{"compound": "reaction Mo((CH3)3CN)(NH)* → Mo((CH3)3CNH)N* on Mo/N-terminated β-Mo2N(001)", "method": "harmonic transition-state theory on rev-vdW-DF2", "remark": "this method missed its lab check on barriers", "log10 of the backward rate constant in s⁻¹ (300 °C)": -3.9}
{"compound": "clean Ru(0001) single-crystal surface", "system": "ordered monolayer of the carboxylic acid C13H23F3O2 (R-COOH → RCOO* + ½ H2, R = 12,12,12-trifluorododecyl), 3.97 molecules per nm², 1 per cell", "method": "BEEF-vdW on rev-vdW-DF2 geometries", "remark": "this kind of calculation missed its lab check; such changes were mostly too negative", "change in work function on coating [eV]": -0.43}
{"compound": "rocksalt-structured AlN with 12.5% of its cation sites taken by Mg and 12.5% by Si", "system": "stress-free, one quasi-random Al36Mg6Si6N48 cell", "method": "r2SCAN+rVV10", "remark": "this method missed its lab check", "energy relative to the wurtzite phase [meV per formula unit]": 303.4}
{"compound": "tetragonal (P42/nmc) HfO2 with N on 6.25% of the anion sites and compensating vacancies on 3.12% of the O sites", "system": "stress-free, Hf32O58N4 cell", "method": "r2SCAN+rVV10", "remark": "not checked against measurements; the tetragonal cell is distorted, and is tetragonal only on average", "shortest edge of the pseudocubic cell [Å]": 5.059, "middle edge of the pseudocubic cell [Å]": 5.078, "longest edge of the pseudocubic cell [Å]": 5.128}
{"compound": "wurtzite-structure AlN with 50% of its cation sites occupied by Ga", "system": "stress-free, one quasi-random Al24Ga24N48 cell", "method": "HSE06 on r2SCAN+rVV10 geometries", "remark": "this method missed its lab check", "computed band gap (counting any defect levels) [eV]": 4.36}
{"compound": "the gas-phase reaction Al(C2H5)Br2 → AlHBr2 + C2H4", "method": "transition-state theory on PBE0-D3(BJ) with Lindemann falloff", "remark": "the same calculation in ωB97M-V missed its lab check on main-group rates", "log10 of the rate constant in s⁻¹ (300 °C, in 100 Pa of N2)": -1.0}
{"compound": "zinc blende Si0.5Ge0.5", "space_group": "F-43m", "system": "gallium substitutional on silicon next to an interstitial hydrogen atom, an ordered alloy, charge 0, Cs symmetry, local vibrational mode: the 4th highest of 4 found about its light atoms, mostly of atoms other than the defect's H, in a phonon gap", "method": "r2SCAN", "share of the mode's kinetic energy (on a Ga 1.69 Å from the defect's H)": 0.52, "share of the mode's kinetic energy (on a nearby Ge, the highest in share of 3 such)": 0.23, "share of the mode's kinetic energy (on a nearby Ge, the 2nd highest in share of 3 such)": 0.08, "share of the mode's kinetic energy (on a nearby Ge, the 3rd highest in share of 3 such)": 0.07}
{"compound": "conversion of surface-bound IrCl3 and BH2 into surface-bound IrCl2 and BH2Cl on Ir(111)", "method": "harmonic transition-state theory on optB88-vdW//rev-vdW-DF2", "remark": "the same calculation in rev-vdW-DF2 missed its lab check on barriers; only an estimate, as no saddle converged; further bonds break past the saddle", "log10 of the forward rate constant in s⁻¹ (200 °C, per site at unit coverages)": 8.0, "log10 of the forward rate constant in s⁻¹ (300 °C, per site at unit coverages)": 8.9, "log10 of the forward rate constant in s⁻¹ (400 °C, per site at unit coverages)": 9.5}
{"compound": "formation of the F⁺ fragment ion from gaseous GaF(OH)⁺ by neutral loss of Ga(OH)", "method": "ωB97M-V//ωB97X-D3(BJ)", "remark": "not checked against measurements", "dissociation energy at 0 K [eV]": 12.07}
{"compound": "ZrAl intermetallic", "space_group": "Cmcm", "system": "Zr_Al–V_Al defect complex", "method": "PBEsol", "remark": "the same calculation in r2SCAN missed its lab check on diffusion in compounds", "effective formation energy (stoichiometric crystal at 300 °C) [eV]": 2.94}
{"compound": "[1-100] symmetric tilt grain boundary with (11-25) boundary plane in hcp Ti", "method": "r2SCAN", "remark": "r2SCAN puts another bulk phase lower; a lower structure may exist; may depend on the cell's size; the boundary is a wide layer", "radius of the largest interstitial hole, to the nearest nucleus [Å]": 2.08}
{"compound": "gaseous BCl(OEt)", "system": "name: chloro(ethoxo)boron", "method": "ωB97X-D3(BJ)", "B-Cl distance [Å]": 1.752, "B-O distance [Å]": 1.327, "Cl-B-O angle [degrees]": 123}
{"compound": "monoclinic hafnium oxide", "space_group": "P21/c", "system": "hafnium self-interstitial, charge +3, spin 1/2, about C1 symmetry", "method": "DD-PBE0 on HSE06 geometries", "net spin on all the Hf atoms [electrons]": 0.74, "net spin on all the O atoms [electrons]": 0.26}
{"compound": "a-InGaZnO4 at a low density of 4.75 g/cm³", "system": "In atom (with a share of the trapped electrons; neighbours O at 2.16, 2.16, 2.32 and 2.52 Å; nearest metal Ga at 2.70 Å; 1.8 Å from the defect) at an O vacancy (charge 0; the missing O was bonded to 2 In and 1 Ga; nearest metals Ga at 1.6 Å, In at 1.8 Å, In at 2.4 Å, Ga at 3.4 Å and In at 3.6 Å)", "method": "LAK ΔSCF on r2SCAN geometries", "remark": "not checked against measurements; a learned potential made the glass", "core-level In 3d binding-energy shift (relative to its element's mean in the defect-free film) [eV]": 0.18}
{"compound": "reaction SnCl3(NiPr2)(g) + e⁻ → SnCl3⁺(g) + NiPr2(g) + 2e⁻", "method": "r2SCAN-D4//ωB97X-D3(BJ)", "remark": "not checked against measurements", "thermochemical threshold energy at 0 K [eV]": 10.97}
{"compound": "cubic zinc-blende ZnO with 8.33% of the cations substituted by Li and 8.33% by In", "system": "stress-free, one quasi-random Zn40Li4In4O48 cell", "method": "HSE06 on r2SCAN+rVV10 geometries", "remark": "this method missed its lab check", "computed band gap (counting any defect levels) [eV]": 2.11}
{"compound": "ordered Hf0.5Zr0.5O2", "space_group": "Pc", "system": "scandium substitutional on hafnium next to an interstitial hydrogen atom, polar orthorhombic phase, Hf and Zr in alternate (001) planes, charge +1, C1 symmetry, atom: the defect's H, with 1 O, 1 Sc and 1 Zr as neighbours", "method": "r2SCAN", "on-site force constant (stiffest axis, with all other atoms held) [eV/Å²]": 43.0, "on-site force constant (middle axis, with all other atoms held) [eV/Å²]": 3.31, "on-site force constant (softest axis, with all other atoms held) [eV/Å²]": 2.28, "harmonic zero-point energy with H less that with D [meV]": 91}
{"compound": "isolated S⁰–Sn⁰ atom pair", "system": "lowest electronic state found, relative to the separate atoms", "method": "scalar-relativistic MP2", "remark": "not checked against measurements", "interaction energy (2 Å apart) [eV]": -4.477}
{"compound": "transition state in the aqueous cleavage of the Si-O bond of Si(CH3)3-OSiH3 (a cluster model of a low-k organosilicate) by water (helped by H2PO4⁻)", "system": "3 further explicit waters, etchant at 1 mol/L, direct path with no adduct; at this point: Si-O forms, Si-O breaks and 4 H transfers", "method": "B3LYP-D4/C-PCM", "Si-O distance (bond to the leaving group) [Å]": 2.236, "magnitude of the imaginary frequency [cm-1]": 99, "Si-O distance (forming bond) [Å]": 1.898, "angle between the forming bond and the bond to the leaving group [degrees]": 179}
{"compound": "gaseous Hf(NCO)2", "system": "name: bis(isocyanato)hafnium", "method": "ωB97M-V without VV10//ωB97X-D3(BJ)", "dipole moment [D]": 1.32}
{"compound": "amorphous ternary oxide containing gallium and zinc in a mole ratio of 2 to 1", "system": "Ga atom (bonded to 4 O at 1.82 to 1.98 Å), defect-free, quenched sample 2", "method": "r2SCAN", "remark": "such values missed their lab check; a learned potential made the glass", "quadrupole coupling C_Q of ⁷¹Ga [MHz]": 26.7, "field-gradient asymmetry η": 0.28}
{"compound": "oxygen vacancy in amorphous In–Ga–O (In:Ga = 3:1)", "system": "180-atom sample no. 6", "method": "HSE06 (relaxed in HSE06) + transition-state theory with r2SCAN prefactors", "remark": "a learned potential made the glass; not checked against measurements; corrected for the glass's own relaxation", "log10 of the defect's diffusivity in cm²/s (charge +2, at 100 °C)": -17.8, "log10 of the defect's diffusivity in cm²/s (charge +2, at 200 °C)": -14.2, "log10 of the defect's diffusivity in cm²/s (charge +2, at 300 °C)": -11.8, "log10 of the defect's diffusivity in cm²/s (charge +2, at 400 °C)": -10.1}
{"compound": "reaction Al(N(CH3)2)* → Al* + N(CH3)2* on Al/Ni-terminated NiAl(110) precovered with 6.4 O per nm²", "system": "0.94 nm² cell", "method": "RPBE//rev-vdW-DF2", "remark": "this method puts whole depositions too far uphill; the search may have missed a lower arrangement of the layer", "reaction energy (each species adsorbed separately) [eV]": 1.25}
{"compound": "interstitial nitrogen at the (114)/[1-10] symmetric tilt boundary in WSi2 (C11b structure)", "system": "one solute atom per 0.82 nm²", "method": "RPBE", "remark": "not checked against measurements", "segregation energy from an interstitial site in bulk WSi2 (negative if bound) (most stable site) [eV]": -2.17}